First-principles data

* amorphous Si58Y42 oxynitride with 27% N: a learned potential density 3.850 g/cm³, number density 76.570 atoms/nm³, mean coordination of the cations 5.103
* a-O₀.₇₁₄₃Ta₀.₂₈₅₇, electrons trapped by the film itself, arithmetic mean over sites: r²SCAN (remark: the same calculation in HSE06 failed its lab check; a learned potential made the glass) transition level above valence band (0/-1) 3.73 eV, transition level above valence band (-1/-2) 3.86 eV, transition level above valence band (0/-2) 3.80 eV